| Compound | Space group | Case | Functional | Remark | Result |
|---|---|---|---|---|---|
| L12 ZrIr₃ | No. 221 | pressurized to 2 GPa | hybrid DFT (HSE06) | - | bulk modulus B 311 GPa |
| tetragonal Mn₃Pd₄In | No. 139 | - | DFT (PBEsol) | not the ground state | heat of formation -0.22 eV/atom |
| monoclinic C₄H₇BrClNS₂ | No. 9 | - | SCAN0 | - | theoretical lowest direct bandgap 4.475 eV |
| tetragonal TiNbSb | No. 107 | - | hybrid DFT (HSE06) | - | theoretical energy band gap 0.00 eV |
| Fe2Ni | P-3m1 | - | WC | - | net magnetic moment μ 1.95 Bohr magnetons per atom |
| dhcp Co | No. 194 | NM calculation | RPA@PBEsol | doubtful: it includes the strain energy of another functional's geometry | total energy with respect to the ferromagnetically initialised solution 276.2 meV per Co atom |
| cubic MgZrRhIn | No. 216 | - | hybrid DFT (HSE06) | - | theoretical energy band gap 0.75 eV |
| La2AlO2 | I4/mmm | - | DFT (r2SCAN) | - | density 4.761 g/cm³; mean nearest-neighbor separation 2.636 angstrom; length of lattice vector a 4.061 angstrom; c-axis lattice parameter 14.24 angstrom; average of the 20 shortest interatomic distances from the Al site 3.934 angstrom |
| MnCo3Pt2Ni2 | P-4m2 | - | PET-OMat-S (machine-learned potential) | without LO-TO splitting | top zone-centre optical mode 240 cm-1 |
| tetragonal rutile VO₂ | - | - | HSEsol | - | maximum site-projected spin moment 1.024 Bohr magnetons |
| HfTiO4 | P-421m | - | PET-OMat-S (machine-learned potential) | - | mean atomic volume 11.7 Å³/atom |
| monoclinic AgSi₂Sb₂As | No. 9 | lattice fixed to that of AgSi₂Bi₂As | DFT (r2SCAN) | - | electronic density of states near the Fermi level (within about 0.4 eV) 0.186 states/eV per atom |